Calculated properties

Compound & System & Theory & Result \\
\hline
reactant-side complex (gas-phase protolysis, IrClF5 + HCl → IrCl2F4 + HF) & spin-3/2 state & ωB97X-D3(BJ) & r(H–F) for the bond made in the reaction 1.07 Å; hydrogen-fluorine bond order from Mayer analysis for the bond that the reaction forms 0.57 \\
gas-phase protonolysis TS for MoF6 + CH3C(O)OH → Mo(CH3C(O)O)F5 + HF & singlet reaction channel & ωB97X-D3(BJ) & bond-forming H···F distance 0.96 Å; Mayer bond order of the developing hydrogen–fluorine bond 0.87 \\
activated complex in the gas-phase protolytic reaction between MoClF5 and HCl that yields MoCl2F4 and HF & singlet reaction channel & ωB97X-D3(BJ) & bond-forming H···F distance 1.23 Å; Mayer bond order of the developing hydrogen–fluorine bond 0.33 \\
the product complex of the gas-phase protolysis InF2I + HI → InFI2 + HF & singlet & ωB97X-D3(BJ) & r(H–F) for the bond made in the reaction 0.99 Å; hydrogen-fluorine bond order from Mayer analysis for the bond that the reaction forms 0.78 \\
gas-phase reaction PtH3F3 + H2 → PtH4F2 + HF & - & ωB97X-D3(BJ) & H-F distance (new bond, second product) 0.93 Å; MBO(H–F) for the new bond in the second product 0.97 \\
activated complex in the gas-phase protolytic reaction between MoCl3F3 and HCl that yields MoCl4F2 and HF & singlet reaction channel & ωB97X-D3(BJ) & bond-forming H···F distance 1.23 Å; Mayer bond order of the developing hydrogen–fluorine bond 0.33 \\
activated complex in the gas-phase protolytic reaction between MoF5I and HI that yields MoF4I2 and HF & singlet reaction channel & ωB97X-D3(BJ) & bond-forming H···F distance 1.30 Å; Mayer bond order of the developing hydrogen–fluorine bond 0.26 \\
protolysis reaction PtF6(g) + (CH3)3CNH2(g) → Pt((CH3)3CNH)F5(g) + HF(g) & - & ωB97X-D3(BJ) & H-F distance (new bond, second product) 0.93 Å; MBO(H–F) for the new bond in the second product 0.97 \\
activated complex in the gas-phase protolytic reaction between GaH2F and H2 that yields GaH3 and HF & singlet reaction channel & ωB97X-D3(BJ) & bond-forming H···F distance 1.17 Å; Mayer bond order of the developing hydrogen–fluorine bond 0.41 \\
product complex of the gas-phase protonolysis PtF6 + CH3C(O)OH → Pt(CH3C(O)O)F5 + HF & multiplicity = 3 & ωB97X-D3(BJ) & r(H–F) for the bond made in the reaction 0.95 Å; hydrogen-fluorine bond order from Mayer analysis for the bond that the reaction forms 0.90 \\
activated complex in the gas-phase protolytic reaction between Ti(NH2)3F and NH3 that yields Ti(NH2)4 and HF & singlet reaction channel & ωB97X-D3(BJ) & bond-forming H···F distance 1.05 Å; Mayer bond order of the developing hydrogen–fluorine bond 0.64 \\
gas-phase reaction RuHF4 + H2 → RuH2F3 + HF & - & ωB97X-D3(BJ) & H-F distance (new bond, second product) 0.93 Å; MBO(H–F) for the new bond in the second product 0.97 \\
post-reaction complex of the gas-phase protolysis W(CH3O)2F4 + CH3OH → W(CH3O)3F3 + HF & spin multiplicity 1 & ωB97X-D3(BJ) & r(H–F) for the bond made in the reaction 0.95 Å; hydrogen-fluorine bond order from Mayer analysis for the bond that the reaction forms 0.91 \\
reactant-side complex (gas-phase protolysis, HfF4 + H2O2 → Hf(OOH)F3 + HF) & spin multiplicity 1 & ωB97X-D3(BJ) & r(H–F) for the bond made in the reaction 1.88 Å; hydrogen-fluorine bond order from Mayer analysis for the bond that the reaction forms 0.05 \\
gas-phase reaction RhF6 + HCOOH → Rh(HCOO)F5 + HF & - & ωB97X-D3(BJ) & H-F distance (new bond, second product) 0.93 Å; MBO(H–F) for the new bond in the second product 0.97 \\
gas-phase reaction PtF6 + N2H4 → Pt(NH2NH)F5 + HF & - & ωB97X-D3(BJ) & H-F distance (new bond, second product) 0.93 Å; MBO(H–F) for the new bond in the second product 0.97 \\